Mo(110) (clean) vs. a-SiO2 (4.1 OH nm⁻²), initial uptake of MoCl5 after the inhibitor pinacolborane (100 Pa; a full layer wherever it stays), precursor at 10 Pa
functional: transition-state theory on optB88-vdW//r2SCAN+rVV10 (no better than guessing on published processes)
remark: r2SCAN+rVV10 missed its lab check on sticking probabilities; first steps on ideal surfaces, not a film's selectivity; one patch of a glass that a learned potential made; the slab has a lower form; this approach missed its lab check on selectivity; uptake on Mo(110) is rough; uptake on SiO2 is rough
log10 of the uptake rate ratio of Mo(110) to SiO2 at 250 °C: 0.0